DFT results

Formula & Space group & Case & Theory & Remark & Result \\
\hline
MnCo5 & P-62m, no. 189 & - & PBEsol & doubtful & lowest optical-branch frequency at the BZ center (negative for an imaginary mode) 199.0 cm⁻¹ \\
Ca2Co2Ge2C & C2/m & - & r2SCAN & - & lowest optical-branch frequency at the BZ center (negative for an imaginary mode) 120.4 cm⁻¹ \\
LiMn3S4F2 & P-3m1, no. 164 & +1% axial strain in the [11-20] direction & rVV10 & - & lowest optical-branch frequency at the BZ center (negative for an imaginary mode) 29.21 cm⁻¹ \\
vanadium(II) oxide & P4/nmm, no. 129 & sheared by +2.25% between the [100] and [001] axes & MACE-MPA-0 (machine-learned potential) & doubtful: it relaxed to a cell whose proportions differ from the given one's by over 8% & lowest optical-branch frequency at the BZ center (negative for an imaginary mode) 78.82 cm⁻¹ \\
B19 WIr & - & (010) plane strained biaxially by -2.25%, remaining dimensions unchanged & SevenNet-0 (machine-learned potential) & - & lowest optical-branch frequency at the BZ center (negative for an imaginary mode) 71.28 cm⁻¹ \\
Ti2SiMoC4 & P3m1 & - & PBEsol & - & lowest optical-branch frequency at the BZ center (negative for an imaginary mode) 70.70 cm⁻¹ \\
Ag2SiSe3 & P21/c, no. 14 & - & PBEsol & - & lowest optical-branch frequency at the BZ center (negative for an imaginary mode) 29.66 cm⁻¹ \\
BeMg3Te3S & Cm, no. 8 & - & PBEsol & - & lowest optical-branch frequency at the BZ center (negative for an imaginary mode) 63.34 cm⁻¹; mean electronic dielectric constant ε∞ 5.930; static refractive index n(0) averaged over directions 2.435 \\
Ti2Si3C5 & R3m & - & PET-OMAD-S (machine-learned potential) & - & lowest optical-branch frequency at the BZ center (negative for an imaginary mode) 83.95 cm⁻¹; orientation-averaged phonon thermal conductivity at 300 K 74.64 W/(m K); κL perpendicular to c at 300 K 101.0 W/(m K); lattice contribution to the c-axis thermal conductivity at 300 K 21.88 W/(m K); isotopically pure lattice thermal conductivity κ_pure at 300 K, averaged over x, y and z 82.38 W/(m K) \\
CuBi3O6 & P2/m, no. 10 & - & HSE06 & - & lowest optical-branch frequency at the BZ center (negative for an imaginary mode) -45.67 cm⁻¹ \\
SnMgSe2 & P63mc & +1.6% uniaxial strain along [1-100] & LDA & doubtful: the differences between the cells may be largely numerical noise or rounding & lowest optical-branch frequency at the BZ center (negative for an imaginary mode) 15.17 cm⁻¹ \\
SrMgAgSi2 & I-4m2, no. 119 & - & PET-OMat-S (machine-learned potential) & - & lowest optical-branch frequency at the BZ center (negative for an imaginary mode) 96.55 cm⁻¹ \\
Mg2SnSiAs4 & I-4, no. 82 & - & PBEsol & - & lowest optical-branch frequency at the BZ center (negative for an imaginary mode) 62.90 cm⁻¹ \\
indium sesquioxide & P63/mmc, no. 194 & at 6 gigapascals & SevenNet-l3i5 (machine-learned potential) & - & lowest optical-branch frequency at the BZ center (negative for an imaginary mode) 65.65 cm⁻¹ \\
LiCaCoH6 & F-43m, no. 216 & - & MACE-MPA-0 (machine-learned potential) & - & lowest optical-branch frequency at the BZ center (negative for an imaginary mode) 163.8 cm⁻¹ \\
Cs2PbCl2Br2 & I4/mmm, no. 139 & - & SevenNet-0 (machine-learned potential) & - & lowest optical-branch frequency at the BZ center (negative for an imaginary mode) 20.84 cm⁻¹ \\